DFT results

| Crystal | Space group | Case | measured | Method | Remark | Result |
|---|---|---|---|---|---|---|
| As2 Ga6 N1 P3 | P1 | Te substitutional on P (Te_P) (site 1 of 3), 1 in 6 | - | vdW-DF-C09 | - | theoretical gap between filled and empty levels 0.000 eV |
| Cu1 O1 S1 Sc1(11-20) | R-3m | 3.6 Å film | - | LDA | doubtful: it includes the strain energy of another functional's geometry | surface energy 0.96 J/m2 |
| Bi1 Sb1 Te1 | Pnma | Sn substitutional on Sb (Sn_Sb), 1 in 8 | - | PBEsol | - | substitution energy 0.24 eV |
| Cu3 Pt5 | R-3m | neutral Cu vacancy (V_Cu), 32-atom cell, Cu-rich | - | PET-MAD-S 1.6 (machine-learned potential) | - | defect formation energy 1.17 eV |
| Pd4 Si2 Sr1 | P42/mnm | neutral Sr self-interstitial (Sr_i), 28-atom cell | - | HSE06 | doubtful: the cell, or its vacuum, may be too small for this result | density of states within about 0.4 eV of the Fermi level 0.313 states/eV per atom |
| Co1 Ir3 | Imm2 | - | - | PBEsol | - | density of states within about 0.4 eV of the Fermi level 1.136 states/eV per atom; spin polarisation near the Fermi level -0.43 %; largest spin moment on one atom 1.777 μB |
| Al1 Fe2 Ga1 Rh2 Ti2 | P-4m2 | neutral Ti vacancy (V_Ti) (site 2 of 2), 32-atom cell | - | r²SCAN | doubtful: the moment doesn't fit the electron count, so bands are partly filled on this k-mesh | net spin moment of the cell 4.222 μB; largest spin moment on one atom 2.202 μB |
| RaPtCl6 | R-3m | - | - | PET-MAD-S 1.6 (machine-learned potential) | - | energy of formation -1.53 eV/atom |
| C15 TaV2 | Fd-3m | Ag substitutional on vanadium (Ag_V), 1 in 16 | - | r²SCAN | - | substitution energy 0.71 eV |
| Cd5 S3 Se1 Te1(010) | Imm2 | 8.5 Å film | - | PET-OMat-S+D3(BJ) (machine-learned potential) | - | surface energy 0.45 J/m2 |
| Sc2HfB6 | P6/mmm | neutral Hf-on-Sc antisite, 27-atom cell, from the pure elements | - | rMS-RPBEl | doubtful: it includes the strain energy of another functional's geometry | defect formation energy -0.68 eV |
| Ga2 S1 Se2 | Cm | - | - | r²SCAN | - | theoretical widest gap near the Fermi level 1.035 eV; theoretical gap between filled and empty levels 1.035 eV |
| Au1 Fr1 Se1 | Cmcm | - | - | HSE06 | - | theoretical widest gap near the Fermi level 2.404 eV; theoretical gap between filled and empty levels 2.404 eV |
| cadmium sulfide (CdS) | P42/mnm | (001) facet, 10.4 Å film | CdS (P63mc): ionisation energy 7.21 eV | HISS | - | ionization energy 6.80 eV |
| GeO2 | I-4 | Al substituting for Ge, 1 in 12 | - | DD-r2SCANH | - | theoretical gap between filled and empty levels 4.665 eV; net spin moment of the cell 1 μB; largest spin moment on one atom 0.476 μB |
| orthorhombic barium indate | - | P substitutional on O (P_O) (site 2 of 3), 1 in 20 | - | r2SCAN+rVV10 | - | net spin moment of the cell 1 μB; largest spin moment on one atom 0.468 μB |
| ditantalum silicide (Ta2Si) | I4/mcm | Li substitutional on Si (Li_Si), 1 in 8 | - | r2SCAN+SOC | - | density of states within about 0.4 eV of the Fermi level 0.529 states/eV per atom |
| As2 Mg1 Pd7 Te2 | I4/mmm | Cl substitutional on Te (Cl_Te), 1 in 4 | - | PBEsol | doubtful | substitution energy 0.45 eV |
| As1 Cu3 Te4 | I-42m | neutral As on the Te site (As_Te), 32-atom cell | - | r²SCAN | - | mean outward shift of the defect site's first shell of neighbours -0.187 Å; largest shift of a host atom 0.215 Å |
| half-Heusler VRuSb | F-43m | - | - | LDA | doubtful: it includes the strain energy of another functional's geometry | energy of formation -0.19 eV/atom |
| Co4 Ni1 Pd8 Pt3 | R3m | - | - | EAM (force field) | - | bulk modulus 213 GPa |
| C2 Cs1 N5 | C2/c | Al substitutional on C (Al_C) (2-fold site), 1 in 8 | - | r²SCAN | - | mean distance from the doped site to its nearest neighbour 1.779 Å; change in volume per atom 7.353 % |
| Au3 In2 Pd4 | C2/m | - | - | MACE-MPA-0 (machine-learned potential) | - | energy of formation -0.36 eV/atom |
| In2 O1 Sc6 | Fm-3m | neutral In self-interstitial (In_i), 36-atom cell, from the pure elements | - | BEEF-vdW | doubtful: it includes the strain energy of another functional's geometry | defect formation energy 3.36 eV |